DFT results

According to DD-RSH-CAM with spin-orbit coupling, AlSrSiN3 (P2_1) has a calculated Eg^dir − Eg (DD-RSH-CAM) of 0.15 eV.